First-principles data

Zr substituted at the W position in non-crystalline W₆₄B₂₀N₁₆, arithmetic mean over sites / PBEsol on r²SCAN geometries (remark: not checked against measurements; a learned potential made the glass; other atoms move most in some hops; some hops end in hardly any well; some hops differ from the host atom's; sites were chosen for an easy hop of the host's atom) / activation energy of the vacancy hop relative to W's own (barrier difference less binding) -1.01 eV
perovskite LaLuO3, (111) film at -2% biaxial strain, space group P21/c, pseudocubic axes a ≤ b ≤ c, single domain at 0 K and fixed strain / r²SCAN+rVV10 with PBEsol's Born charges and ε∞ (remark: not checked against measurements) / permittivity between fields of ±1 MV/cm (normal to the film) 28.2 / polarization induced by 1 MV/cm (normal to the film) 2.41 μC/cm² / energy density stored at 1 MV/cm (normal to the film) 1.20 J/cm³
third transition state for cleavage of the Si-N bond of Si(CH₃)₂(NH₂)-NHSiH₃, a cluster model of SiCN, by H₃PO₄ in the presence of H₃O⁺ in aqueous solution, 3 further explicit waters, etchant at 1 mol/L, its parts already together, associative path; at this point: Si-N breaks / ωB97M-V/SMD//B3LYP-D4 / Si-N Wiberg bond order (bond to the leaving group) 0.09 / intrinsic atomic orbital charge on the central Si 1.65 e / intrinsic atomic orbital charge on the leaving N -1.00 e
Ba- and Mo-codoped o-ZrO₂ (Pca2₁), Ba at 3.12% and Mo at 3.12% of the cation sublattice, cell and ions relaxed to zero stress, single Zr₃₀BaMoO₆₄ SQS cell, single-domain state, 1 along the long axis, 3 along P measured from the fluorite phase / r²SCAN+rVV10 (remark: not checked against measurements) / elastic constant C11 290 GPa / elastic constant C22 353 GPa / elastic constant C33 331 GPa / elastic constant C23 121 GPa / elastic constant C13 80 GPa / elastic constant C12 115 GPa
carbon (C) (space group Fd3̄m), Be–vacancy pair (Be_C–V_C), charge +1, spin 1/2, about Cs symmetry, nucleus: C with 3 C at 1.50 to 1.51 Å and 1 Be at 2.03 Å, with the most spin / r²SCAN on HSE06 geometries (remark: may not be the lowest state of this charge; in a test radical the isotropic part was over 25% off the all-electron value) / isotropic ¹³C hyperfine coupling a 92.8 MHz / axial ¹³C hyperfine coupling b (A∥ = a + 2b) 30.3 MHz
Si(111), with one OH on each top Si atom, ordered monolayer of the aminosilane C22H49NSi (O-H* + R-SiMe2(NMe2) → O-SiMe2R* + HNMe2, R = octadecyl), packing density 2.23 molecules/nm², 2 per supercell / rev-vdW-DF2 (remark: not checked against measurements) / reaction energy per molecule (from the uncoated surface and the gas, negative if favourable) -2.04 eV / reaction energy per area (from the uncoated surface and the gas, negative if favourable) -4.5 eV/nm²
a-GaZnO (Ga:Zn = 1:1), Zn atom (bonded to 5 O at 1.99 to 2.16 Å), pristine, quenched model 7 / r²SCAN with semicore states (remark: such values missed their lab check; a learned potential made the glass) / quadrupole coupling C_Q of ⁶⁷Zn -7.6 MHz
β-Si3N4 (space group P63/m), Si on N's site next to Ti on Si's site, charge +2, spin 3/2, on the N site with 3 Si at a mean 1.74 Å, about Cs symmetry, nucleus: Si with 4 N at 1.72 to 1.79 Å, 3.5 Å from the atom with the most spin, mean of 2 alike / PBEsol on HSE06 geometries (remark: the ground state is unsure) / net spin on the atom (in its Voronoi cell) 0.006 electrons
AlH2Cp adsorbed on Al-terminated NiAl(100) / rev-vdW-DF2 (remark: this method missed its lab check; an adsorbate's ring lies on the surface, and has nearly left its metal) / formation energy (against AlH2Cp(g)) -3.44 eV / formation energy (against Al(s), CH4(g) and H2(g)) 3.15 eV
alpha-quartz silicon dioxide (space group P3₂21), N–F defect pair (N_O–Fᵢ), net magnetization 1 μB (q = +1), 0 μB (q = 0) / HSE (remark: from an extrapolated curve; such barriers missed their lab check, and real ones can be far lower) / classical capture barrier from the configuration-coordinate curves (hole capture at charge 0) 0.02 eV
Ru-doped Σ5 (310)[001] symmetric tilt grain boundary in bcc W, replacing W, 6.3 solute atoms per nm² / PBEsol + Landauer transport (remark: the same calculation in r2SCAN missed its lab check on pure metals' clean boundaries; the solute changed the boundary's structure; the functionals differ widely on the added resistance; may not be converged) / specific resistance added to the clean boundary's 0.070 fΩ m² / specific resistance 1.10 fΩ m² / mean electron reflection probability 51.2 % / Landauer conductance per area 0.4642 ×10¹⁵ S/m²
Ti solute at the Mo(110)∥BLG coincidence-lattice interface, 1 solute per 1.12 nm², 16:22 surface-cell coincidence, twist 6.2°, graphene strain -0.1% and -2.6% / r²SCAN+rVV10 (remark: the same calculation in r2SCAN missed its lab check; an idealized interface, with no sites tried inside the graphene) / Rice-Wang change in the work of separation per solute atom (negative if embrittling) (solute on the Mo fracture surface) 0.42 eV / change in the work of separation per area (solute on the Mo fracture surface) 0.06 J/m²
α-AlF₃(011̄2) with an added AlF₃ monomer, reaction Al(DME)* + 3 F* → AlF3(DME)(g) (DME = 1,2-dimethoxyethane) at the added Al atom (originally bonded to 5 F), 1.92 nm² surface cell / RPBE//r²SCAN+rVV10 (remark: not checked against measurements; a state may be metastable) / desorption energy of the etch product 1.76 eV
theta-aluminum oxide (space group C2/m), N–H defect pair (N_O–Hᵢ), charge 0, at a 3-fold site of O, Cs symmetry, local vibrational mode: the 2nd highest of 2, a bend or wag of H across its bond to N / r²SCAN (remark: may lie within the host's longitudinal optical band) / harmonic wavenumber 1012 cm-1 / harmonic wavenumber (¹⁵N in place of ¹⁴N at the defect's N) 1007 cm-1
amorphous In-Ga-Zn oxide (In:Ga:Zn = 4:1:1), O atom (bonded to 3 In and 1 Ga at 1.87 to 2.41 Å), defect-free, quenched sample 6 / r²SCAN with semicore states (remark: such values missed their lab check; a learned potential made the glass) / quadrupole coupling C_Q of ¹⁷O 3.33 MHz
gaseous NiF(iPr-amd)⁺, quartet, cation of: (N,N'-diisopropylacetamidinato)fluoronickel / B2GP-PLYP-D3(BJ)//ωB97X-D3(BJ) (remark: the doublet is spin-contaminated, so the true gap may differ much; a ground state's spin is unsure) / electronic energy of the doublet relative to the quartet 0.08 eV
a single C adatom on Re(0001) / transition-state theory on RPBE with r²SCAN+rVV10's prefactor (remark: the same calculation in r2SCAN+rVV10 missed its lab check on barriers) / rate per path of hopping in the easiest direction (25 °C) 430000 s⁻¹ / rate per path of hopping in the easiest direction (100 °C) 1.3e+07 s⁻¹ / rate per path of hopping in the easiest direction (250 °C) 6.3e+08 s⁻¹ / rate per path of hopping in the easiest direction (400 °C) 5.4e+09 s⁻¹
rhombohedral molybdenum disulphide, Au in an interstitial position (Auᵢ), under the most favourable growth conditions for the dopant, Δμ_Au = 0 eV relative to the elemental phase / r²SCAN+rVV10 with HSE06 band edges (remark: a lower state may be missing; not checked against measurements) / formation energy with Fermi level at valence band top (charge +1) 1.94 eV / formation energy with Fermi level at valence band top (charge 0) 3.24 eV / formation energy with Fermi level in mid gap 2.65 eV
ruthenium metal (Ru) (space group P6₃/mmc), (0001) cleavage with Co replacing Ru atoms at the fracture plane, cobalt sheet concentration 5.26/nm², equivalent to 1 in every 3 primitive planar cells, neutral supercell, split at an interlayer distance of 2.13 Å / r²SCAN+rVV10 on r²SCAN geometries (remark: the same calculation in r2SCAN missed its lab check) / change in the relaxed work of separation per Co atom (its segregation energy from the crystal to the new surface, negative if it embrittles) -0.46 eV / relative change in the relaxed work of separation (from the pure crystal's) -6.0 %
monoclinic ZrO2 (space group P21/c), Os on Zr's site, charge +1, spin 3/2, about C1 symmetry, nucleus: Zr with 7 O at 2.04 to 2.35 Å, 3.38 Å from the atom with the most spin / HSE (remark: not checked against measurements) / quadrupole coupling eQVzz/h of ⁹¹Zr -29.7 MHz / field-gradient asymmetry η 0.40
Hf dissolved interstitially in amorphous silicon nitride SiN:H with 20% H, charge state +2, EF at midgap, averaged over the lowest-energy site of each cell / r²SCAN+rVV10 on r²SCAN geometries (remark: not checked against measurements; the glass is a bond-switching model) / solution energy (against bulk Hf) 0.39 eV / solution energy (against a free Hf atom) -6.30 eV
a-GaZnO (Ga:Zn = 5:1), O atom (bonded to 3 Ga at 1.84 to 2.03 Å) (the lower in coupling of 2 such), pristine, quenched model 4 / LAK on r²SCAN geometries (remark: such values missed their lab check; a learned potential made the glass; the sign means little, as η is near 1) / quadrupole coupling C_Q of ¹⁷O -4.07 MHz
wurtzite aluminum nitride (space group P6₃mc), Mn replacing Al (Mn_Al), q = +2, S = 1, approx. C3v / DD-PBE0 on HSE06 geometries / net spin on all the Al atoms 0.08 electrons / net spin on all the Mn atoms 2.17 electrons / net spin on all the N atoms -0.25 electrons
tetragonal P42/nmc HfO₂ with Sc and W substituting 12.5% and 6.25% of the cations, respectively, σ = 0, single SQS configuration, Hf₂₆Sc₄W₂O₆₄ / r²SCAN (remark: not checked against measurements; the tetragonal cell is distorted, and is tetragonal only on average) / shortest edge of the pseudocubic cell 5.054 Å / middle edge of the pseudocubic cell 5.081 Å / longest edge of the pseudocubic cell 5.184 Å